Simulation summary

Q: What does DD-RSH-CAM give for the point defect Sc_Mg in Mg3CdTe4 in #215 (alloy with an ordered atomic arrangement) (remark: this method missed its lab check on levels)?
A: The zero phonon line (hole capture at charge 0) is 2.44 eV, the relaxation energy (hole capture at charge 0) is 0.32 eV, the mean phonon energy (hole capture at charge 0) is 22 meV, the lower bound on the Huang Rhys factor (hole capture at charge 0) is 14.7, the classical barrier to nonradiative capture (hole capture at charge 0) is 3.51 eV and the emission peak if radiative (hole capture at charge 0) is 2.12 eV.

Q: What does hybrid DFT (HSE06) give for the point defect Zn_i in Al2SbAs in #115 (alloy with an ordered atomic arrangement) (remark: a lower state may be missing; this method missed its lab check on levels)?
A: The zero phonon line (hole capture at charge 0) is 0.88 eV, the relaxation energy (hole capture at charge 0) is 0.08 eV, the emission peak if radiative (hole capture at charge 0) is 0.80 eV and the emission width at 300 K (hole capture at charge 0) is 0.15 eV.

Task: estimate the r2SCAN with HSE06 band edges result for the point defect Re_In in InAl7N8 in #8 (alloy with an ordered atomic arrangement).
Answer: zero phonon line (hole capture at charge +1) 2.48 eV, relaxation energy (hole capture at charge +1) 0.73 eV, mean phonon energy (hole capture at charge +1) 74 meV, lower bound on the Huang Rhys factor (hole capture at charge +1) 9.9, classical barrier to nonradiative capture (hole capture at charge +1) 1.04 eV and emission width at 300 K (hole capture at charge +1) 0.58 eV

Task: estimate the hybrid DFT (HSE06) result for the point defect Co_In in InAlP2 in #115 (remark: this method missed its lab check on levels).
Answer: zero phonon line (electron capture at charge 0) 1.96 eV, relaxation energy (electron capture at charge 0) 0.19 eV, mean phonon energy (electron capture at charge 0) 35 meV, lower bound on the Huang Rhys factor (electron capture at charge 0) 5.3, classical barrier to nonradiative capture (electron capture at charge 0) 4.19 eV and emission peak if radiative (electron capture at charge 0) 1.77 eV

Q: What does DD-RSH-CAM give for the point defect Ti_i in InAl3As4 in #215 (alloy with an ordered atomic arrangement) (remark: a lower state may be missing; a less sure level; this method missed its lab check on levels)?
A: The zero phonon line (electron capture at charge +2) is 1.27 eV, the relaxation energy (electron capture at charge +2) is 0.16 eV, the mean phonon energy (electron capture at charge +2) is 32 meV, the lower bound on the Huang Rhys factor (electron capture at charge +2) is 5.2, the classical barrier to nonradiative capture (electron capture at charge +2) is 1.84 eV and the emission peak if radiative (electron capture at charge +2) is 1.10 eV.

Task: estimate the hybrid DFT (HSE06) result for the point defect Rh_Ti in tetragonal lead titanate (remark: a lower state may be missing).
Answer: zero phonon line (hole capture at charge -2) 2.26 eV, relaxation energy (hole capture at charge -2) 1.54 eV, mean phonon energy (hole capture at charge -2) 49 meV, lower bound on the Huang Rhys factor (hole capture at charge -2) 31.1 and classical barrier to nonradiative capture (hole capture at charge -2) 0.08 eV

Task: estimate the r2SCAN with HSE06 band edges result for Pd on the Dy site in bixbyite Dy2O3 (substitutional site 8a, coordination number 6 with O ligands, mean bond length at the site 2.28 Å).
Answer: zero phonon line (electron capture at charge 0) 2.78 eV, relaxation energy (electron capture at charge 0) 1.31 eV, mean phonon energy (electron capture at charge 0) 58 meV, lower bound on the Huang Rhys factor (electron capture at charge 0) 22.5, classical barrier to nonradiative capture (electron capture at charge 0) 0.41 eV and emission width at 300 K (electron capture at charge 0) 0.72 eV

Task: estimate the hybrid DFT (HSE06) result for the point defect Nb_Ba in rhombohedral barium titanate.
Answer: zero phonon line (hole capture at charge +2) 2.55 eV, relaxation energy (hole capture at charge +2) 1.10 eV, mean phonon energy (hole capture at charge +2) 64 meV, lower bound on the Huang Rhys factor (hole capture at charge +2) 17.1, classical barrier to nonradiative capture (hole capture at charge +2) 0.48 eV and emission peak if radiative (hole capture at charge +2) 1.45 eV

Q: What does r2SCAN with HSE06 band edges give for the point defect Ag_C in Si2CN4 (silicon carbodiimide nitride) in #41?
A: The zero phonon line (electron capture at charge 0) is 3.64 eV, the relaxation energy (electron capture at charge 0) is 1.45 eV and the emission width at 300 K (electron capture at charge 0) is 0.74 eV.

Task: estimate the r2SCAN with HSE06 band edges result for the point defect Mn_i in Aurivillius-phase strontium bismuth tantalate in #36 (remark: a lower state may be missing).
Answer: zero phonon line (electron capture at charge +4) 2.05 eV, relaxation energy (electron capture at charge +4) 0.94 eV, mean phonon energy (electron capture at charge +4) 77 meV, classical barrier to nonradiative capture (electron capture at charge +4) 0.33 eV and emission width at 300 K (electron capture at charge +4) 0.67 eV

Q: What does r2SCAN with HSE06 band edges give for the point defect Ir_Al in GaAl7N8 in #8 (ordered compound, not a random alloy, Wyckoff site 4b, 4 × N at d_avg = 1.89 Å)?
A: The zero phonon line (electron capture at charge +1) is 2.89 eV, the relaxation energy (electron capture at charge +1) is 0.62 eV, the mean phonon energy (electron capture at charge +1) is 85 meV, the lower bound on the Huang Rhys factor (electron capture at charge +1) is 7.3, the classical barrier to nonradiative capture (electron capture at charge +1) is 2.08 eV and the emission width at 300 K (electron capture at charge +1) is 0.56 eV.

Q: What does hybrid DFT (HSE06) give for As on O's site in Zn2SnO4 in P4122 (on the 8d site with 3 Zn + 1 Sn neighbours at a mean 2.04 Å) (remark: a lower state may be missing; not checked against measurements)?
A: The zero phonon line (hole capture at charge -1) is 2.91 eV, the relaxation energy (hole capture at charge -1) is 0.78 eV, the mean phonon energy (hole capture at charge -1) is 54 meV, the lower bound on the Huang Rhys factor (hole capture at charge -1) is 14.5, the classical barrier to nonradiative capture (hole capture at charge -1) is 1.47 eV and the emission peak if radiative (hole capture at charge -1) is 2.13 eV.

Task: estimate the hybrid DFT (HSE06) result for the point defect Ti_i in tellurobismuthite (bismuth telluride) (remark: a lower state may be missing; a charge may not be stable; this method missed its lab check on levels).
Answer: zero phonon line (electron capture at charge +3) 0.57 eV, relaxation energy (electron capture at charge +3) 0.11 eV, emission peak if radiative (electron capture at charge +3) 0.46 eV and emission width at 300 K (electron capture at charge +3) 0.18 eV

Task: estimate the hybrid DFT (HSE06) result for interstitial Mn in zinc-blende AlP in F-43m (remark: a lower state may be missing; this method missed its lab check on levels).
Answer: zero phonon line (hole capture at charge +1) 1.51 eV, relaxation energy (hole capture at charge +1) 0.23 eV, mean phonon energy (hole capture at charge +1) 45 meV, lower bound on the Huang Rhys factor (hole capture at charge +1) 5.1, classical barrier to nonradiative capture (hole capture at charge +1) 1.77 eV and emission peak if radiative (hole capture at charge +1) 1.28 eV

Q: What does hybrid DFT (HSE06) give for interstitial As in Zn4SeS3 in P-43m (an ordered alloy) (remark: a lower state may be missing; this method missed its lab check on levels)?
A: The zero phonon line (electron capture at charge +1) is 1.61 eV and the relaxation energy (electron capture at charge +1) is 1.76 eV.

Q: What does hybrid DFT (HSE06) give for Pd on Si's site in HfSiO4 in I41/amd?
A: The zero phonon line (hole capture at charge -2) is 3.68 eV, the relaxation energy (hole capture at charge -2) is 1.03 eV, the mean phonon energy (hole capture at charge -2) is 69 meV, the lower bound on the Huang Rhys factor (hole capture at charge -2) is 14.8, the classical barrier to nonradiative capture (hole capture at charge -2) is 1.72 eV and the emission peak if radiative (hole capture at charge -2) is 2.66 eV.